## clean TiN(100), reaction PhSH → SPh* + H* (by S-H scission, on the surface's metal atoms; PhSH = benzenethiol), simulation cell cross-section 1.16 nm²
optB88-vdW//r2SCAN+rVV10 results
remark: not checked against measurements
energy change from isolated reactants to adsorbed products, surface annealed: -1.89 eV

## step TaBr5* + H* → TaBr4* + HBr* on TaSi2(10-12) with Si termination
optB88-vdW//rev-vdW-DF2 results
remark: this method puts whole depositions too far uphill
reaction energy relative to isolated adsorbed species, without coadsorbate interactions: 0.72 eV

## the reaction SiH3Cl* → SiH2Cl* + H* on Cu(111)
optB88-vdW//rev-vdW-DF2 results
remark: not checked against measurements
reaction energy relative to isolated adsorbed species, without coadsorbate interactions: -0.44 eV

## hydroxylated wurtzite ZnO(0001), with 5.6 bridging OH per nm², reaction Hf(NMe2)4 → Hf(NMe2)3* + NMe2* (with further changes of bonds; Hf(NMe2)4 = tetrakis(dimethylamido)hafnium), 1.08 nm² cell
rev-vdW-DF2//r2SCAN+rVV10 results
remark: not checked against measurements; other bonds change too; the polar slab has an unscreened field
energy change from isolated reactants to adsorbed products, surface annealed: -3.54 eV

## reaction Al(Me-amd)* → Al* + Me-amd* on Rh(111), Me-amd: N,N'-dimethylacetamidinate
rev-vdW-DF2 results
remark: this method puts whole depositions too far uphill
reaction energy relative to isolated adsorbed species, without coadsorbate interactions: 0.51 eV

## amorphous HfO2 with 6.7 OH/nm², reaction O-H* + HfCl4 → O-HfCl3* + HCl at a full inhibitor layer of butylamine (bound by BuNH2 + OH* → C4H10N* + H2O; 4.2 per nm²), less one molecule per cell,, simulation cell cross-section 1.19 nm²
HSE06-D3(BJ)//r2SCAN+rVV10 results
remark: not checked against measurements; one patch of a glass that a learned potential made; the separated products may be too high
E(separated products) − E(separated reactants): -1.24 eV

## amorphous Si3N4 with 4.3×10¹⁴ cm⁻² NH2 and 4.3×10¹⁴ cm⁻² NH, reaction N-H* + SiHCl3 → N-SiHCl2* + HCl, simulation cell cross-section 1.16 nm²
ωB97M-V//r2SCAN+rVV10 with a CCSD(T) cluster correction results
remark: not checked against measurements; its edge-sharing tetrahedra may be unusually reactive; one patch of a glass that a learned potential made; the slab has a lower form
E(separated products) − E(separated reactants): -0.23 eV

## the reaction SiCl2N(CH3)2* → N(CH3)2* + SiCl2* on Ru/Si-terminated CsCl-type RuSi(110)
optB88-vdW//rev-vdW-DF2 results
remark: not checked against measurements
reaction energy relative to isolated adsorbed species, without coadsorbate interactions: 0.72 eV